[DFT (r2SCAN)] Ca-La-Sn compound Ca3La2Sn4 (P21/c, No. 14): E_form = -0.89 eV atom⁻¹
[DFT (r2SCAN)] Ni-Ga compound Ni5Ga6 (Immm, No. 71): real part ε_1 of the complex permittivity for 633 nm light = -0.52, imaginary relative permittivity (2nk) at 633 nm = 13